crystal, space group, case, theory, "shortest Ni–O bond length, q = -2 [Å]", "Ni displacement from the ideal lattice site, charge state -2 [Å]", "shortest Ni–O bond length, q = -3 [Å]", "Ni displacement from the ideal lattice site, charge state -3 [Å]"
rhombohedral YOF, R-3m, Ni incorporated on the Y sublattice (Ni_Y), r²SCAN, 1.95, 1.11, 1.87, 1.28